Calculated properties

Q: What does r2SCAN+rVV10//rev-vdW-DF2 give for SiCl2CH3(a) → CH3(a) + SiCl2(a) at the Si-terminated NiSi2(111) surface (remark: the same calculation in rev-vdW-DF2 missed its lab check)?
A: The activation barrier from the adsorbed reactant is 1.84 eV.

Q: What does HSE06 ΔSCF on r2SCAN geometries give for an arsenic atom occupying an oxygen lattice site (As_O) in low quartz (silicon(IV) oxide) (charge +1, atom: O with 2 Si at 1.66 to 1.67 Å, 2.6 Å from the defect) (remark: such values missed their lab check; the ground state's spin is unsure)?
A: The core-level O 1s binding-energy shift (relative to the perfect crystal) is 1.10 eV.

Task: estimate the r2SCAN+rVV10//rev-vdW-DF2 result for MoO(OH)(a) → MoO(a) + OH(a) at the Si-terminated Mo5Si3(110) surface (remark: this method puts whole depositions too far uphill).
Answer: reaction energy (each species adsorbed separately) 0.26 eV

Task: estimate the ωB97M-V/SMD//B3LYP-D4 result for Ge–H bond breaking by F⁻ attack on GeH(SiH3)F-H in water (cluster model for SiGe) (associative pathway, 3 additional explicit waters, etchant concentration 1 mol/L) (remark: this method missed its lab check; ωB97M-V's barriers for Ge and SiGe are far above those from measured etch rates).
Answer: gas-phase electronic part of the Gibbs energy barrier at 25 °C 68.4 kJ/mol, continuum solvation part of the Gibbs energy barrier at 25 °C 29.9 kJ/mol, zero-point part of the Gibbs energy barrier at 25 °C -7.7 kJ/mol, thermal enthalpy part of the Gibbs energy barrier at 25 °C -2.4 kJ/mol and entropic (-TΔS) part of the Gibbs energy barrier at 25 °C 57.8 kJ/mol